Calculated properties

- AsH$_3$ on α-cristobalite SiO$_2$ (101) with 4.9 F per square nanometre, intact molecule, surface coverage 0.61 nm^-2: r2SCAN+rVV10 (remark: not checked against measurements) ΔE$_{ads}$ (negative means binding) -0.24 eV
- wurtzite AlN (P6$_3$mc, no. 186), $\mathrm{Pd_{Al}}$ center, spin state with total moment 1 μB for defect charge +2 and 2 μB for defect charge +1: DD-r2SCAN + one-dimensional multiphonon theory with HSE06 coupling (remark: other routes probably dominate; such values missed their lab check badly, and real capture can be far faster) hole capture cross section by direct multiphonon emission at 300 K for the defect in charge state +1 3.2e-20 cm²
- a rearranged form of fluorinated α-Al2O3(1-102), with terminal F and bridging F, after adsorbing 3.3 HF per nm², 1.22 nm² cell: HSE06//r2SCAN+rVV10 (remark: a rebuilt layer, which a real surface needn't reach) ΔV$_{vac}$ relative to the unmodified surface, referenced to the bulk-like potential in the slab interior 0.78 eV
- amorphous ternary oxide containing indium and gallium in a mole ratio of 1 to 5, O atom (of a hydroxyl; neighbours Ga at 2.00 Å (which has 5 O), In at 2.23 Å (6 O), Ga at 2.26 Å (6 O); H at 0.981 Å; 0.98 Å from the defect) at interstitial H (charge +1; as a hydroxyl; nearest metals Ga at 2.4 Å, Ga at 2.6 Å, Ga at 2.7 Å, In at 2.8 Å and In at 2.9 Å), broadening = 1 eV, energy calibrated to expt. ZnO peak: LAK with a full core hole on r2SCAN geometries (remark: such values missed their lab check; a learned potential made the glass) O K-edge XANES onset energy at σ = 0.25 Mb 533.83 eV, O K-edge absorption centroid position in the 528–548 eV window 539.55 eV, O K-edge XAS peak position (1st of 2 peaks) 536.0 eV, position of the 2nd of 2 oxygen K-edge absorption peaks 539.2 eV
- amorphous HfO$_2$ on an amorphous In$_3$GaZn$_2$O$_8$ substrate, O atom (bonded to 1 H at 0.96 Å and 3 Hf at 2.12 to 2.73 Å; bonded to the added H; 1.6 Å into the amorphous HfO2 from the interface) at interstitial H (charge +1; 0.7 Å into the amorphous HfO2 from the interface) in a stack: DFT-HSE06 (remark: one small model of the interface) IAO partial charge on O in the ground state -0.75 e
- Ge(001)-(2×1), bare except at the reaction site, reaction Si2H5* → SiH2* + SiH3* (decomposition of an adsorbed fragment; the group's SiH3 moves to a surface Ge atom that is three or more bonds from its site, and its Si atom bonds to a surface Ge atom that is two bonds from its site) at the two atoms of one dimer (Ge-Si2H5 and Ge-H), cell cross-section 2.56 nm² parallel to the surface: HSE06-D3(BJ)//r2SCAN+rVV10 (remark: not checked against measurements; the reference surface relaxed to a lower form) ΔE to the best-site product found -0.30 eV
- O-transfer channel of the gas-phase Co(CH$_2$CHCH$_2$)(CO)$_2$ + N$_2$O reaction leading to CoO(CH$_2$CHCH$_2$)(CO)$_2$ + N$_2$: transition-state theory with Eckart tunneling on PBE0-D3(BJ)//ωB97X-D3(BJ) (remark: the same calculation in ωB97M-V missed its lab check on rates; needs a change of spin, so may be far slower; another path, which needs no crossing of spins, may set the rate; a far lower saddle may exist) log10 of the high-pressure-limit rate constant (cm³ molecule⁻¹ s⁻¹) for the triplet pathway at 100 °C -30.1, log10 of the high-pressure-limit rate constant (cm³ molecule⁻¹ s⁻¹) for the triplet pathway at 200 °C -26.4, log10 of the high-pressure-limit rate constant (cm³ molecule⁻¹ s⁻¹) for the triplet pathway at 300 °C -23.9, log10 of the high-pressure-limit rate constant (cm³ molecule⁻¹ s⁻¹) for the triplet pathway at 400 °C -22.1
- amorphous WO3, reaction W-O + NH3 → W-NH2 + H-O of one molecule with one W-O bond, at one 1.7 Å bond picked as typical, with the attacked W bonded to 5 O, and the leaving O to 1 W: rev-vdW-DF2 on r2SCAN+rVV10 geometries (remark: barely checked against measurements; a learned potential made the glass; its cells are open ones, with large voids; probably about 0.2 eV too low, to judge by coupled cluster on molecules; the search is unsure in glasses with a metal; the attacked bond doesn't fully break) reaction barrier measured from the free molecule and the empty glass 0.66 eV, activation barrier ΔE‡ referenced to the molecule's most stable precursor state at the bond 1.82 eV